We ran r²SCAN+U on tetragonal Li2SrCoO4 [No. 121] and found that its mean Bader basin volume (Li) is 3.2 Å³, its mean Bader basin volume (Sr) is 16.2 Å³, its mean Bader basin volume (Co) is 8.5 Å³ and its mean Bader basin volume (O) is 15.7 Å³.
When MnCoPdAl [F-43m] is calculated with DFT-r2SCAN, the mean Bader basin volume (Mn) is 10.8 Å³, the mean Bader basin volume (Co) is 14.8 Å³, the mean Bader basin volume (Pd) is 20.5 Å³ and the mean Bader basin volume (Al) is 6.6 Å³.
When monoclinic AcMoN3 [No. 15] is calculated with DFT-r2SCAN, the mean Bader basin volume (Ac) is 22.5 Å³, the mean Bader basin volume (Mo) is 12.4 Å³ and the mean Bader basin volume (N) is 17.4 Å³.
We ran DFT-r2SCAN on monoclinic CaFeSi2 [No. 11] and found that its mean Bader basin volume (Ca) is 13.1 Å³, its mean Bader basin volume (Fe) is 14.7 Å³ and its mean Bader basin volume (Si) is 20.4 Å³.
We ran DFT-r2SCAN on orthorhombic Sc3Te [No. 62] and found that its mean Bader basin volume (Sc) is 20.0 Å³ and its mean Bader basin volume (Te) is 37.0 Å³.
When orthorhombic Sc8InAl2 [No. 71] is calculated with DFT-r2SCAN, the mean Bader basin volume (Sc) is 16.2 Å³, the mean Bader basin volume (In) is 42.0 Å³ and the mean Bader basin volume (Al) is 39.2 Å³.
We ran r²SCAN+rVV10 on monoclinic Ba8P5 [No. 12] and found that its mean Bader basin volume (Ba) is 39.7 Å³ and its mean Bader basin volume (P) is 50.3 Å³.
We ran DFT-r2SCAN on Sr5Ca2Sn3N2 [Cmmm] and found that its mean Bader basin volume (Sr) is 20.5 Å³, its mean Bader basin volume (Ca) is 16.3 Å³, its mean Bader basin volume (Sn) is 51.7 Å³ and its mean Bader basin volume (N) is 21.7 Å³.
When triclinic C12H17N3O2 [No. 2] is calculated with r²SCAN+rVV10, the mean Bader basin volume (C) is 9.3 Å³, the mean Bader basin volume (H) is 5.9 Å³, the mean Bader basin volume (O) is 17.4 Å³ and the mean Bader basin volume (N) is 15.7 Å³.
When cubic La7Y [No. 225] is calculated with DFT-r2SCAN, the mean Bader basin volume (La) is 37.0 Å³ and the mean Bader basin volume (Y) is 33.8 Å³.
We ran r²SCAN+U on triclinic FeP3O9 (iron(III) metaphosphate) [No. 2] and found that its mean Bader basin volume (Fe) is 7.7 Å³, its mean Bader basin volume (P) is 2.8 Å³ and its mean Bader basin volume (O) is 15.6 Å³.
We ran r²SCAN+rVV10 on C19H7BF10O [P-1] and found that its mean Bader basin volume (C) is 9.2 Å³, its mean Bader basin volume (H) is 6.4 Å³, its mean Bader basin volume (B) is 2.4 Å³, its mean Bader basin volume (O) is 13.6 Å³ and its mean Bader basin volume (F) is 15.0 Å³.